Calculated properties

| compound | symmetry | system | theory | remark | result |
|---|---|---|---|---|---|
| a-In-Ga-O (cation ratio In:Ga = 2:1) | - | O atom (bonded to 3 In; 3.30 Å from the defect) at an O vacancy (charge 0; the missing O was bonded to 1 In and 2 Ga; nearest metals Ga at 1.7 Å, Ga at 2.0 Å, In at 2.4 Å, In at 2.9 Å and Ga at 3.7 Å) | LAK on r²SCAN geometries | such values missed their lab check; a learned potential made the glass; it may ionize in a larger cell | ¹⁷O C_Q 4.64 MHz |
| non-crystalline In–Ga–Zn oxide with [In]:[Ga]:[Zn] = 2:1:3 | - | Zn atom (bonded to 4 O; 3.09 Å from the defect) at an O vacancy (charge +2; the missing O was bonded to 2 In and 2 Zn; nearest metals In at 2.3 Å, In at 2.6 Å, Zn at 2.7 Å, Zn at 3.0 Å and Zn at 3.1 Å) | r2SCAN | such values missed their lab check; a learned potential made the glass | QCC C_Q for Zn-67 16.6 MHz; EFG asymmetry parameter η 0.57 |
| Ru(0001)-(2×2) with 0.25 ML of O in hcp sites | - | S atom (bonded to 2 O, and to 2 Ru of the surface) of intact adsorbed SO2, coverage = 0.99/nm2 | PBEsol ΔSCF on r²SCAN+rVV10 geometries | not checked against measurements | S 2p3/2 BE shift from S with 2 bonded O neighbors in SO2 vapor (WF of the adsorbate-free surface added) -4.37 eV |
| surface-fluorinated α-Al2O3(0001), 10.2 F nm⁻² | - | ligand transfer F* + B(CH3)3 → CH3* + BF(CH3)2, which hands CH3 to a top Al atom (originally bonded to 2 O and 2 F), A = 1.37 nm² per surface cell | HSE06-D3(BJ)//r²SCAN+rVV10 | not checked against measurements; the starting site has a lower form | E(most strongly bound state found) − E(separated reactants) -0.78 eV; ΔE_r from the lowest-energy bound state found to the separated products 0.80 eV |
| Ni at the coincidence interface of Ir(111) with Ta-terminated WC-type TaN(0001) | - | substituting on the most open Ir site, one solute atom per 1.02 nm², matched at 16:13 surface cells, rotated by 13.9°, TaN strained by 2.7% and 2.7% | r2SCAN | not checked against measurements; an idealized interface, with no sites tried inside the TaN | energy change on moving the solute from a substitutional site in bulk Ir to the segregation site -0.06 eV |
| cubic GaAl3P4 | No. 215 | Sb_Ga, ordered alloy, at the chemical-potential limit that minimizes the defect formation energy, μ_Sb = 0 eV and μ_Ga = -1.05 eV referenced to the elements | r²SCAN with HSE06 band edges | not checked against measurements | E_f(q = +2, E_F = E_VBM) -0.65 eV; E_f(q = +1, E_F = E_VBM) 0.44 eV; E_f(q = 0, E_F = E_VBM) 2.00 eV; E_f(q = -1, E_F = E_VBM) 4.38 eV; E_f(q = -2, E_F = E_VBM) 6.94 eV; defect formation energy with E_F halfway between the VBM and CBM 1.59 eV |
| initially unpassivated silicon (111), 2×2 adatom model with rest atoms, after adsorbing 3.9 chlorine atoms per nm² | - | removal of one surface atom as SiCl4(g), A = 1.53 nm² per surface cell | rev-vdW-DF2//r²SCAN+rVV10 | not checked against measurements; an upper bound | removal energy of the most easily removed site found, with surface species providing any ligands 5.18 eV |
| Ru_4 cluster on 1L-MoTe2 | - | most stable configuration found, no reaction with the surface | rev-vdW-DF2 | the same calculation in r2SCAN+rVV10 missed its lab check; an atom lies within the surface; includes the cost of raising sunken adatoms to the surface; rests on an intact structure that is metastable against reacting with the surface | average adatom–adatom binding energy per atom of the cluster, isolated-adatom reference (positive = attractive) -0.23 eV; detachment energy of one atom to an isolated adatom 1.16 eV |